Computed values

r2SCAN gives RhSn [Pnma] (spin polarisation off) a formation energy of -0.5 eV per atom.
r2SCAN predicts that Ba2IrH [P3m1] has a formation energy of -0.3 eV per atom.
r²SCAN+rVV10 predicts that scheelite-type HfSiO4 has a formation energy of -3.5 eV per atom. Experiment gives HfSiO4 (hafnon (zircon structure), I41/amd) a formation enthalpy of -2050.6 kJ/mol (298 K, drop solution calorimetry).
r²SCAN+rVV10 predicts that Y2HgSe4 [P-3m1] has a formation energy of -1.5 eV per atom.
r2SCAN predicts that LiMgAlF6 [R3] has a formation energy of -3.7 eV per atom.
r2SCAN gives Ir3Zn [P-6m2] a formation energy of 0.0 eV per atom.
r2SCAN predicts that HoIrGa [Pnma] has a formation energy of -1.0 eV per atom.
r2SCAN gives K3AlS3 [C2/m] a formation energy of -1.5 eV per atom.
r2SCAN gives Re2Os2Pt [Cmcm] a formation energy of -0.1 eV per atom.
r2SCAN gives CaGa2O4 [P2_1/m] a formation energy of -2.4 eV per atom.
r²SCAN+rVV10 predicts that ScZr2Po4Te2 [C2/m] has a formation energy of -0.9 eV per atom.
HSE06+D3 predicts that Tl2CuGaO3 [Cm] has a formation energy of -0.9 eV per atom.
PBE predicts that Ca2Ir [I4/mcm] has a formation energy of -0.3 eV per atom.
PBEsol gives Zn4Al [P-3m1] a formation energy of 0.0 eV per atom.
r2SCAN predicts that Sm3Cu4Si4 [Immm] has a formation energy of -0.6 eV per atom.
r2SCAN gives CaICl [P4/nmm] a formation energy of -2.2 eV per atom.